Calculated properties

clean Ge(111)-2×2 with adatoms, reaction PCl3(g) → PCl2* + Cl* (dissociative adsorption; PCl2 goes to the Ge adatom and Cl to the Ge rest atom) at an adatom and the nearest rest atom (bare Ge and bare Ge), 1.66 nm² cell
functional: rev-vdW-DF2//r²SCAN+rVV10
remark: not checked against measurements
adsorption energy before reaction (negative if bound): -0.57 eV
reaction energy (from the separated reactants to the product): -1.32 eV

HfF4(100), ligand transfer F* + Sn(acac)2 → acac* + SnF(acac), which hands acac to a top Hf atom (originally bonded to 6 F), 1.52 nm² cell
functional: RPBE//r²SCAN+rVV10
remark: not checked against measurements
adsorption energy before reaction (negative if bound): 0.10 eV
reaction energy (from the separated reactants to the separated products): -0.67 eV
reaction energy (from the separated reactants to the adsorbed products, before desorption): 0.42 eV
desorption energy of the gaseous product: -1.08 eV
reaction energy (from the separated reactants to the separated products, in the surface's lowest form found): -0.65 eV

hydroxylated α-Al2O3(0001) slab carrying 15.3 bridging OH groups per square nanometre, reaction O-H* + PCl3 → O-PCl2* + HCl (first ligand exchange), 1.37 nm² cell
functional: HSE06-D3(BJ)//r²SCAN+rVV10
remark: not checked against measurements
adsorption energy before reaction (negative if bound): -0.69 eV
reaction energy (from the separated reactants to the separated products): -0.60 eV
reaction energy (from the separated reactants to the separated products, at the best site found): -0.74 eV
reaction energy (from the separated reactants to the adsorbed products, before desorption): -1.23 eV
desorption energy of the gaseous product: 0.64 eV

bare r-TiO2(110) (r = rutile), ligand transfer O* + SiF4 → O-SiF3* + F*, which hands F to a top Ti atom (originally bonded to 5 O), 1.15 nm² cell
functional: HSE06-D3(BJ)//r²SCAN+rVV10
remark: not checked against measurements; sensitive to the slab's thickness
adsorption energy before reaction (negative if bound): -0.66 eV
reaction energy (from the separated reactants to the product): -1.62 eV